Computed values

monoclinic HfO₂ [#14], W_Hf, charge -1, spin 3/2, about C1 symmetry, nucleus: Hf with 7 O at 2.05 to 2.26 Å, 3.37 Å from the atom with the most spin
functional: PBEsol on HSE06 geometries
remark: hardly checked against measurements for such a metal; the isotropic part lacks core polarization
Hf-177 isotropic HFCC: 6.97 MHz
b(¹⁷⁷Hf) in A∥ = a + 2b: -0.15 MHz